Calculated properties

SrMgZn₂H₄F₄ in Cmmm, orthorhombic by mBEEF -> hole mass (harmonic mean over directions) 1.754 m_e
MgZnSi₂As₄ in Pc, monoclinic by mTASK -> mean electron effective mass 0.33 electron masses
MoAl in Cm, monoclinic, lattice fixed to that of VAl by HISS -> density of states within about 0.2 eV of the Fermi level 0.431 states/eV per atom
NaScAg₂Cl₆ in R3, rhombohedral by r2SCAN (remark: doubtful) -> hole mass (harmonic mean over directions) 2.975 m_e